First-principles data

trigonal HfSiCSn in No. 156
functional: PET-OMat-S (machine-learned potential)
remark: doubtful: the cell's symmetry or starting geometry may have kept it from a lower structure
volume: 19 Å³ per atom